Calculated properties

tetragonal Cu5Co3 [P4/mmm]; DFT (PBEsol); magnetic moment 0.60 μB/atom
orthorhombic Pt2Co20FeMn [Amm2]; DFT (PBEsol) (remark: doubtful: the cells may be in different spin or electronic states, so their differences needn't come from the stated change); formation energy 0.04 eV/atom
B6P3AsSb2 [P3m1]; r2SCAN meta-GGA; transverse speed of sound in a polycrystal 5.183 km/s; elastic Debye temperature 701.1 K
monoclinic ordered Cs1.5K0.5AgP [Pm]; TPSS; electron effective mass 0.44 m_e
orthorhombic hafnium silicate (HfSiO4) [Cmmm], -1.2% (010) biaxial strain; MACE-MPA-0 (machine-learned potential); energy relative to the unstrained cell 6.621 meV/atom; mean in-plane stress, positive in tension -8.943 GPa
tetragonal Rh2CrCd [P4/mmm]; DFT (PBEsol); lowest optical phonon at the zone centre (negative if imaginary) 104.7 cm⁻¹
monoclinic BiLaKCsTe4 [P2/m]; PET-OMat-S+D3(BJ) (machine-learned potential) (remark: without LO-TO splitting); highest zone-center phonon 145 cm-1
WCo7 [Fm-3m]; HSE06 hybrid DFT (remark: doubtful); formation energy 0.00 eV/atom